Calculated properties

* amorphous Al2O3 surface at a coverage of 7.2 OH per nm², surface Al atom (bonded to 5 O, and to I of the adsorbate; 2.0 Å below the adsorbate-free surface's top heavy atom) beside intact adsorbed HfI4, adsorption density 0.90 nm⁻²: PBEsol ΔSCF on r²SCAN+rVV10 geometries (remark: its lab check passed, but had no case like this; one small patch, and a learned potential made the glass; the surface is metastable, as it has a lower form; a bond of the surface opens) aluminum 2p3/2 core-electron binding energy shift (ΔCEBE) from the same level in the substrate 0.35 eV